Calculated properties

AgGaCl3Br in No. 1; HSE06; calculated bandgap energy: 4.66 eV
Be3Zn3S5Se in No. 156, +1% biaxial strain in the (0001) plane; B1WC; calculated bandgap energy: 3.18 eV
PdPt3Ag2S6 in No. 12; TPSSh; calculated bandgap energy: 0.93 eV
FeAl2Si in No. 194; HSE06; calculated bandgap energy: 0.00 eV
HfTeH2 in No. 166; HSE06+D3(BJ); calculated bandgap energy: 0.37 eV
MgBiS2Br in C2/m; HSE06; calculated bandgap energy: 3.02 eV
Sr3CuAg2As3 in No. 155, -2% biaxial strain in the (10-10) plane; r2SCAN+rVV10; calculated bandgap energy: 0.00 eV
Li2Ag2SeS in No. 6; r2SCAN; calculated bandgap energy: 1.15 eV
BaZnO2 in P3121; DD-r2SCANH; calculated bandgap energy: 5.01 eV
Mn6GaSn2Si3 in No. 65, at 4 GPa; LDA; calculated bandgap energy: 0.00 eV
InGaAlAs3 in No. 156, +1.5% uniaxial strain along [0001]; PBEsol+D3(BJ); calculated bandgap energy: 0.24 eV
MgO in No. 216; GW (G₀W₀@LDA); calculated bandgap energy: 6.06 eV [experiment: MgO (Fm-3m): band gap 7.67 eV (ground-state structure, not zinc-blende)]
In2Al2SbAs3 in No. 115; SCAN0; calculated bandgap energy: 1.90 eV
CdAl4As4S in No. 160, -0.5% biaxial strain in the (10-10) plane; HSE06; calculated bandgap energy: 2.23 eV
Rb2SBr4 in No. 139; GW (G₀W₀@PBEsol); calculated bandgap energy: 4.07 eV
BeC2 in No. 136; HSE06; calculated bandgap energy: 2.67 eV
GaAlB2N4 in R3m; HSE12; calculated bandgap energy: 4.39 eV
Na2LiRhH6 in No. 164; TASK; calculated bandgap energy: 4.28 eV
AuInPd2 in No. 123; vdW-DF2; calculated bandgap energy: 0.00 eV
ordered Mg0.25Cd0.75S in No. 160, -4.5% biaxial strain in the (10-10) plane, other dimensions held; r2SCAN+D4; calculated bandgap energy: 2.01 eV
RbKSeS in No. 156, on the lattice of CsKSeS; PBEsol+D3; calculated bandgap energy: 0.83 eV
CdSbP in No. 156; sX-LDA; calculated bandgap energy: 0.00 eV
Ni2CuSn in No. 139; SCAN; calculated bandgap energy: 0.00 eV
Ga3B3As4Sb2 in P3m1; TM; calculated bandgap energy: 0.00 eV
NbPt2Al3 in No. 123; r2SCAN; calculated bandgap energy: 0.00 eV
Rb2Ag2TiSe4 in No. 21, on the lattice of K2Ag2TiSe4; HSE06; calculated bandgap energy: 2.12 eV
Sn in No. 223; r2SCAN; calculated bandgap energy: 0.00 eV [experiment: Sn (α (gray tin), Fd-3m): band gap 0.0 eV (zero-gap)]
Al3BAs3Sb in No. 156, on the lattice of Al3BP3Sb; HSE06; calculated bandgap energy: 0.00 eV
ZnInAlS4 in No. 82, +1.5% biaxial strain in the (100) plane; PBEsol; calculated bandgap energy: 2.04 eV
InAl5N6 in No. 146; r2SCAN; calculated bandgap energy: 3.53 eV
Ga7N2P2As3 in R3m, +0.75% biaxial strain in the (0001) plane; HSE06; calculated bandgap energy: 0.00 eV
LaAg2Al3 in No. 191, on the lattice of LaPd2Al3; rMS-RPBEl; calculated bandgap energy: 0.00 eV